Calculated properties

1. clean Ru(0001), reaction FC6H4NH2 → C6H5FN* + H* (by N-H scission), cell footprint 1.01 nm²: r2SCAN+rVV10 dTS(N–H) of the bond cleaved in the reaction 1.45 angstrom, TS imaginary frequency (lower bound) 1331 cm^-1
2. bare (10-10) surface of GaN, etch step *NH2 + *NH → *N + NH3(g) (NH3 forming from NH2 and a neighbouring NH; once the site has reacted with 3 HF), computational cell spanning 0.99 nm² in the surface plane: r2SCAN+rVV10 N-H distance at the transition state (a bond that the reaction forms) 1.33 Å, scissile N–H bond length in the transition structure 1.45 angstrom, N-Ga distance at the transition state (a bond that the reaction breaks, shorter of two) 2.02 Å, N-Ga distance at the transition state (a bond that the reaction breaks, longer of two) 2.58 Å, lower limit of the transition-state imaginary vibrational frequency 1598 cm^-1